hydroxylated monoclinic ZrO2(-111), with 4.5 bridging OH per nm², gain peak (mostly the symmetric C-H stretch of CH3 bonded to Si) in the infrared difference spectrum (after less before, reacting groups only, field normal to the surface, 20 cm-1 line width) of the step O-H* + SiMe3(NMe2) → O-SiMe3* + HNMe2, 1.3 nm² cell by r2SCAN+rVV10 (remark: such values missed their lab check in r2SCAN+rVV10; the product may have lower forms) → harmonic frequency 3005 cm⁻¹
H-terminated Si(001)-(2×1), band of the antisymmetric stretch of H bonded to two Si (one mode per cell) at the reacting site after the step H* + H* → H2(g) (with both atoms from the first of two neighbouring top atoms that aren't dimerised (SiH-H and SiH-H); each site atom also has an outer H), cell covering 2.4 square nanometres by DFT-PBEsol (remark: the product may have lower forms) → harmonic frequency 1538 cm⁻¹
a-SiO2 terminated by OH at an areal density of 4.1 nm⁻², band of the Si-O stretch of OH bonded to Si (mixed with the motion of the slab's own bonds; the lower in wavenumber of 2 such; one mode per cell) at the reacting site before the step O-H* + SiCl4 → O-SiCl3* + HCl, cell covering 1.5 square nanometres by DFT-PBEsol (remark: such values missed their lab check in r2SCAN+rVV10; one small patch, and a learned potential made the glass; less sure, as it couples to atoms that were held) → harmonic frequency 899 cm⁻¹
4H-silicon carbide, N_C–N_i pair, 4H polytype, charge 0, Cs symmetry, local vibrational mode: the highest of 5, shared by the defect's N and N by HSE06 at r2SCAN's lattice → harmonic vibrational frequency 1279 cm⁻¹
zircon-type hafnium silicate, Y_Hf–H_i pair, charge 0, C1 symmetry, local vibrational mode: the highest of 4, mainly a stretch of O-H by HSE06 at r2SCAN's lattice (remark: rough, as the stretch pulls hard on its neighbours) → harmonic vibrational frequency 3352 cm⁻¹
wurtzite AlN [P63mc], O on N's site next to interstitial H, charge 0, Cs symmetry, local vibrational mode: the highest of 3 by HSE06 at r2SCAN's lattice → harmonic vibrational frequency 1927 cm⁻¹
gaseous InHF⁻, singlet, anion of: fluorohydridoindium by ωB97X-D3(BJ) → harm. freq. (mode 1/3, ascending) 409 cm⁻¹, harm. freq. (mode 2/3, ascending) 512 cm⁻¹, harm. freq. (mode 3/3, ascending) 1219 cm⁻¹
gaseous SOF2⁻, doublet, anion of: thionyl fluoride by ωB97X-D3(BJ) → harm. freq. (mode 1/6, ascending) 195 cm⁻¹, harm. freq. (mode 2/6, ascending) 272 cm⁻¹, harm. freq. (mode 3/6, ascending) 357 cm⁻¹, harm. freq. (mode 4/6, ascending) 409 cm⁻¹, harm. freq. (mode 5/6, ascending) 473 cm⁻¹, harm. freq. (mode 6/6, ascending) 1185 cm⁻¹
germanium, In_Ge–H_i pair, at the measured lattice, charge 0, Cs symmetry, local vibrational mode: the highest of 3, mainly a stretch of Ge-H by RPBE (remark: the cell may be too small; rough, as the stretch pulls hard on its neighbours) → harmonic mode frequency ω (64-site supercell, Brillouin zone sampled at one point) 1856 cm⁻¹
zinc-blende SiGe [F-43m], interstitial C, an ordered alloy, charge +1, C2v symmetry, local vibrational mode: the highest of 4 by PBEsol at r2SCAN's lattice → harmonic mode frequency ω (64-site supercell, Brillouin zone sampled at one point) 915 cm⁻¹
sinoite (disilicon dinitride oxide), N_O–H_i pair, charge 0, Cs symmetry, local vibrational mode: the 2nd highest of 2, a bend or wag of H across its bond to N by DFT (r2SCAN) (remark: may lie within the host's longitudinal optical band) → harmonic vibrational frequency 1246 cm⁻¹, harmonic wavenumber after ¹⁴N → ¹⁵N isotopic substitution at the defect N atom 1237 cm⁻¹
hydroxylated MgO(111), with 13.1 bridging OH per nm², band of the O-H stretch of weakly hydrogen-bonded OH bonded to three Mg and Mo (2 modes per cell) at the reacting site after the step O-H* + MoO2Cl2 → O-MoO2Cl* + HCl, 0.9 nm² cell by rev-vdW-DF2 (remark: such values missed their lab check in r2SCAN+rVV10; the product may have lower forms) → ω_harm (intensity-weighted mean) 3623 cm⁻¹
β-Si3N4(0001) with surface densities of 6.0 nm⁻² for NH2 and 6.0 nm⁻² for NH, band of the rock of NH2 bonded to Si (7 modes per cell) at the reacting site before the step N-H* + MoF6 → N-MoF5* + HF, cell covering 1.5 square nanometres by DFT-PBEsol (remark: such values missed their lab check in r2SCAN+rVV10) → ω_harm (intensity-weighted mean) 870 cm⁻¹
(-111) facet of monoclinic HfO2 hydroxylated to 2.3 terminal and 2.3 bridging OH sites per nm², band of the O-H stretch of OH bonded to Hf (one mode per cell) at the reacting site before the step O-H* + ZnEt2 → O-ZnEt* + C2H6, cell covering 1.3 square nanometres by rev-vdW-DF2 (remark: such values missed their lab check in r2SCAN+rVV10) → harmonic frequency 3684 cm⁻¹
wurtzite ZnO [P63mc], interstitial O, charge 0, C1 but nearly Cs symmetry, local vibrational mode: the 3rd highest of 4, an asymmetric Zn-O-Zn stretch by PBEsol at r2SCAN's lattice (remark: its lab check passed, but had no case like this; may lie within the host's longitudinal optical band) → harmonic vibrational frequency 580 cm⁻¹
hydroxylated α-Al2O3(0001), with 15.3 bridging OH per nm², band of the rock of CH3 bonded to N (the 3rd highest in wavenumber of 3 such; 2 modes per cell) at the reacting site after the step O-H* + SiMe2(NMe2)2 → O-SiMe2(NMe2)* + HNMe2, 1.4 nm² cell by r2SCAN+rVV10 (remark: such values missed their lab check in r2SCAN+rVV10; the product may have lower forms) → ω_harm (intensity-weighted mean) 1091 cm⁻¹, harmonic frequency of the deuterated isotopologue (D replacing H) 840 cm⁻¹
gaseous Nb(O)H, name: hydridooxoniobium by ωB97X-D3(BJ) → harm. freq. (mode 1/3, ascending) 523 cm⁻¹, harm. freq. (mode 2/3, ascending) 1065 cm⁻¹, harm. freq. (mode 3/3, ascending) 1754 cm⁻¹
gaseous YO(OH), name: hydroxooxoyttrium by ωB97X-D3(BJ) → harm. freq. (mode 1/6, ascending) 148 cm⁻¹, harm. freq. (mode 2/6, ascending) 421 cm⁻¹, harm. freq. (mode 3/6, ascending) 478 cm⁻¹, harm. freq. (mode 4/6, ascending) 589 cm⁻¹, harm. freq. (mode 5/6, ascending) 855 cm⁻¹, harm. freq. (mode 6/6, ascending) 3973 cm⁻¹